Task: estimate the ωB97X-D3(BJ) result for gaseous Co(CO)2(NO)(SMe2)⁺ (doublet, cation of: dicarbonyl(dimethyl sulfide)(nitrosyl)cobalt).
Answer: Hirshfeld spin population on the nitrosyl ligand -0.79 and Hirshfeld spin population on the dimethyl sulfide ligand 0.06